Calculated properties

According to PBEsol, Ce-alloyed polar Pca2₁ HfO2 with Ce on 18.8% of cation sites (unstressed, one Hf26Ce6O64 SQS, uniform polarization inversion, SA-type oxygen displacement across the cation planes, Pbcm structure on the path) (remark: the same calculation in r2SCAN+rVV10 missed its lab check; real films switch at far lower fields) has an E_c,int from the path's maximum slope, forward direction of 16.0 MV/cm and a backward intrinsic coercive field (maximum-slope estimate from the switching path) of 15.3 MV/cm.
According to ωB97M-V//ωB97X-D3(BJ), rearranged CrI3⁺ → CrI2 + I⁺ (gas phase) (remark: not checked against measurements; includes a large, rough spin-orbit shift) has a reaction energy for dissociation at 0 K of 2.85 eV.
At the r2SCAN+rVV10 level, wurtzite GaN doped with 16.7% Sc on the cation sites ((0001) film, +3% epitaxial strain, one Ga40Sc8N48 SQS supercell) shows a mean in-plane Born effective charge of Ga (plane normal to c) of 2.71 e, a mean BEC of Ga along c of 2.81 e, a mean in-plane Born effective charge of Sc (plane normal to c) of 2.96 e, a mean BEC of Sc along c of 3.44 e, a mean in-plane Born effective charge of N (plane normal to c) of -2.75 e and a mean BEC of N along c of -2.91 e.
According to HSE06, Mo_i in 4H-carborundum [P6_3mc] (lowest-energy configuration for each charge state) (remark: not checked against measurements) has a ΔV_rel (q = +1, E_F = E_V) of 14.3 Å³, a defect relaxation volume in charge state +1 at E_F = E_CBM of 14.7 Å³, a strain derivative of the defect formation energy, dE_f/dε, for biaxial tension in the (001) plane, q = +1, E_F at the VBM of -497 meV/% and a rate of change of formation energy with axial tensile strain, stress applied along [100] only, charge +1, electron chemical potential at the valence band maximum of -197 meV/%.
According to r2SCAN on HSE06 geometries, Cr_Ga in gallium mononitride (charge 0, spin 3/2, about C1 symmetry, nucleus: Ga with 4 N at 1.94 to 1.96 Å, 3.21 Å from the atom with the most spin) has an e²qQ/h for ⁶⁹Ga of -3.21 MHz and a N↑ − N↓ in the atom's Voronoi cell of 0.009 electrons.
At the rev-vdW-DF2 + harmonic transition-state theory level, outward diffusion of N at the Ni/Si-terminated NiSi(111) surface (axes b < a < c, 1.3 N atoms/nm², from its most stable site 2.15 to 4.3 Å deep to that up to 2.15 Å deep) (remark: not checked against measurements; a whole plane shifted sideways, so it may depend on the slab's size) shows a log₁₀(k/s⁻¹) at 200 °C of 3.5, a log₁₀(k/s⁻¹) at 300 °C of 5.2 and a log₁₀(k/s⁻¹) at 400 °C of 6.3.
At the HISS level, Ag_Zn in zinc monoxide (spin-polarized, total moment 2 μB at charge state +1 and 1 μB at charge state 0) (remark: such values missed their lab check) shows a relaxation energy in charge state +1, from the equilibrium geometry of charge state 0 of 0.62 eV, a S_HR in charge state +1, from the geometry of charge state 0 of 21, an effective phonon energy at charge +1, +1/0 configuration coordinate of 23 meV, a relaxation energy in charge state 0, from the equilibrium geometry of charge state +1 of 0.72 eV, a S_HR in charge state 0, from the geometry of charge state +1 of 23 and an effective phonon energy at charge 0, +1/0 configuration coordinate of 25 meV.
According to r²SCAN, a suspended 0.47 nm diameter [10-10]-oriented nanowire of elemental ruthenium [P6_3/mmc] (6 atoms per unit cell, T = 300 K, transport along the wire axis) (remark: not checked against measurements; magnetic here, unlike the bulk, perhaps spuriously; another spin state competes; a lower magnetic state may have been missed) has a ballistic conductance G_b with E_F shifted by -0.2 eV of 2.14 G₀, a ballistic conductance G_b with E_F shifted by -0.1 eV of 2.65 G₀, a ballistic conductance G_b with E_F shifted by +0.1 eV of 2.02 G₀ and a ballistic conductance G_b with E_F shifted by +0.2 eV of 2.48 G₀.